PBE0 predicts that F on O's site next to a vacancy of Sc in cubic Sc2O3 (space group Ia-3) (remark: the host may rearrange around F_O–v_Sc(+1)) has a binding energy Eb (F_O^• + V_Sc^× → (F_O–V_Sc)^•, positive means attraction) of 0.84 eV.
r²SCAN gives CuNiF5 (space group P-1) a Js of 0.28 T and a DOS spin polarization at EF of 100 %.
HSE06 predicts that Si on S's site in Ag2BeSiS4 (space group I-4) has an ε(-1/-2) − Ev of 2.97 eV and an Ec − ε(-1/-2) of 0.41 eV.
r²SCAN+U gives Sc3MoO6 (space group R-3) a magnetic moment per atom of 0.00 μB/atom.